First-principles data

formula & symmetry & method & formation enthalpy [eV/atom] \\
\hline
Au2 Sb3 & R$\bar{3}$m, no. 166 & r2SCAN+D4 & -0.02 \\
Sb3OTe3 & P63/m & r2SCAN+rVV10 & -0.29 \\